Simulation summary

Q: What does r²SCAN on HSE06 geometries give for a vacancy of B in h-BN in P63/mmc (at the measured lattice, charge 0, spin 1/2, about C2v symmetry, nucleus: B with 3 N at 1.41 to 1.45 Å, 1.41 Å from the atom with the most spin, mean of 2 alike) (remark: may be spin-contaminated; in a test radical the isotropic part was over 25% off the all-electron value)?
A: The a_iso(¹¹B) is -18.1 MHz and the b(¹¹B) (A∥ = a + 2b) is 6.28 MHz.

Q: What does LC-ωPBE-D3(BJ)/SMD//B3LYP-D4 give for cleavage of the Si–C bond in Si(OH)₂F-CH₃, a molecular model of low-k organosilicate glass, by the NH₂O⁻ ion in water (associative pathway, 3 additional explicit waters, etchant concentration 1 mol/L) (remark: this method missed its lab check)?
A: The G_rel of the product complex (25 °C, reference: infinitely separated reactants) is -104.7 kJ mol⁻¹.

Q: What does HSE06 on r²SCAN geometries give for Zn substituting for Ga at the Ga core of a 90° Shockley partial in gallium antimonide (GaSb) in F4̄3m (Burgers vector 1/6⟨112⟩, line along ⟨110⟩, glide plane (111), core structure: glide set, with the double-period reconstruction, one defect per 17.3 Å of line) (remark: the same calculation in r2SCAN missed its lab check in Si; includes the potential of a charged line, which depends on the cell; an electronic state is unsure)?
A: The segregation energy to the dislocation with E_F at VBM + 0.1 eV, sign chosen so that positive means attraction is 0.44 eV and the segregation energy to the dislocation with E_F at VBM + 0.68 eV, sign chosen so that positive means attraction is -0.04 eV.

Q: What does binary-encounter-Bethe (BEB) theory on G0W0 levels//ωB97X-D3(BJ) give for gaseous GaFI2 (name: fluorodiiodogallium) (remark: not checked against measurements)?
A: The total electron-impact ionization cross section at 100 eV is 13.1 Å², the total electron-impact ionization cross section at 200 eV is 10.3 Å², the total electron-impact ionization cross section at 500 eV is 6.14 Å² and the total electron-impact ionization cross section at 1000 eV is 3.80 Å².